Simulation summary

the hcp Ru(10-10) / 6.9 F atoms per nm² / hcp Ru(10-10) junction, listed from the bottom up, close-packed rows parallel by r²SCAN (remark: an idealized interface; a lower structure may exist) → net areal charge of the F from Bader (QTAIM) partitioning -4.7 e/nm²